Computed values

- α-quartz SiO2, C–As defect pair (C_Si–As_Si), charge 0, spin 1/2, about C1 symmetry, nucleus: O with 1 Si at 1.62 Å and 1 As at 1.81 Å, 1.81 Å from the atom with the most spin: PBEsol on HSE06 geometries (remark: this charge is never the stable one) isotropic part of the ¹⁷O hyperfine tensor -105 MHz, uniaxial hyperfine constant b of the oxygen-17 nucleus (A∥ = a + 2b) -33.1 MHz, e²qQ/h for ¹⁷O -6.18 MHz, N↑ − N↓ in the atom's Voronoi cell 0.200 electrons
- ferroelectric orthorhombic HfO2, substitutional C impurity at the O site (C_O), charge +1, spin 1/2, on the O site with 4 Hf at a mean 2.18 Å, about C1 symmetry, nucleus: O with 3 Hf at 2.04 to 2.22 Å, 2.56 Å from the atom with the most spin: DD-PBE0 on HSE06 geometries (remark: the electron may be partly the host's own) isotropic part of the ¹⁷O hyperfine tensor -20.5 MHz, uniaxial hyperfine constant b of the oxygen-17 nucleus (A∥ = a + 2b) -6.66 MHz, e²qQ/h for ¹⁷O 1.90 MHz, N↑ − N↓ in the atom's Voronoi cell 0.044 electrons
- monoclinic ZrO2 (space group P2_1/c, #14), substitutional C impurity at the O site (C_O), charge +2, spin 1, on the O site with 3 Zr at a mean 2.09 Å, about C1 symmetry, nucleus: O with 4 Zr at 2.13 to 2.32 Å, 2.58 Å from the atom with the most spin: DD-PBE0 on HSE06 geometries (remark: this charge is never the stable one; the ground state is unsure) isotropic part of the ¹⁷O hyperfine tensor -11.0 MHz, uniaxial hyperfine constant b of the oxygen-17 nucleus (A∥ = a + 2b) -2.90 MHz, e²qQ/h for ¹⁷O -0.98 MHz, N↑ − N↓ in the atom's Voronoi cell 0.040 electrons
- zircon-type HfSiO4, vacant O site (Va_O), charge -3, spin 1/2, about Cs symmetry, nucleus: O with 1 Si at 1.62 Å and 2 Hf at 2.16 to 2.17 Å, 3.69 Å from the atom with the most spin, mean of 2 alike: HSE06 hybrid DFT (remark: the state is in doubt) isotropic part of the ¹⁷O hyperfine tensor -18.0 MHz, uniaxial hyperfine constant b of the oxygen-17 nucleus (A∥ = a + 2b) -2.54 MHz, e²qQ/h for ¹⁷O -2.74 MHz, EFG asymmetry (Vxx − Vyy)/Vzz 0.84, N↑ − N↓ in the atom's Voronoi cell 0.041 electrons, atomic s spin population ρs (PAW sphere) 0.002 electrons
- corundum (Al2O3), vacancy–C defect pair (Va_O–C_O), charge -1, spin 1/2, about C1 symmetry, nucleus: O with 4 Al at 1.86 to 1.97 Å, 1.86 Å from the atom with the most spin: PBEsol on HSE06 geometries isotropic part of the ¹⁷O hyperfine tensor -19.6 MHz, uniaxial hyperfine constant b of the oxygen-17 nucleus (A∥ = a + 2b) -3.34 MHz, e²qQ/h for ¹⁷O 2.14 MHz, N↑ − N↓ in the atom's Voronoi cell 0.026 electrons
- wurtzite ZnO (space group P6_3mc, #186), substitutional Ru impurity at the Zn site (Ru_Zn), charge +1, spin 5/2, about C3v symmetry, nucleus: O with 3 Zn at 2.02 Å and 1 Ru at 2.05 Å, 2.05 Å from the atom with the most spin, mean of 4 alike: DD-PBE0 on HSE06 geometries isotropic part of the ¹⁷O hyperfine tensor -16.0 MHz, uniaxial hyperfine constant b of the oxygen-17 nucleus (A∥ = a + 2b) -2.05 MHz, e²qQ/h for ¹⁷O -0.26 MHz, N↑ − N↓ in the atom's Voronoi cell 0.272 electrons
- tetragonal SrTiO3, vacant Ti site (Va_Ti), charge -1, spin 1/2, about C1 symmetry, nucleus: O with 1 O at 1.32 Å and 2 Sr at 2.49 to 2.50 Å, part of the defect and with the most spin: DD-PBE0 on HSE06 geometries (remark: this charge is never the stable one; the state is in doubt; some of the distortion may be the host's own) isotropic part of the ¹⁷O hyperfine tensor -39.5 MHz, uniaxial hyperfine constant b of the oxygen-17 nucleus (A∥ = a + 2b) -87.2 MHz, e²qQ/h for ¹⁷O 16.0 MHz, N↑ − N↓ in the atom's Voronoi cell 0.506 electrons
- quartz-type GeO2, vacant O site (Va_O), charge +1, spin 1/2, about C1 symmetry, nucleus: O with 2 Ge at 1.74 Å, 4.43 Å from the atom with the most spin: r2SCAN on HSE06 geometries (remark: this charge is never the stable one; in a test radical the isotropic part was over 25% off the all-electron value) isotropic part of the ¹⁷O hyperfine tensor -9.53 MHz, uniaxial hyperfine constant b of the oxygen-17 nucleus (A∥ = a + 2b) -1.16 MHz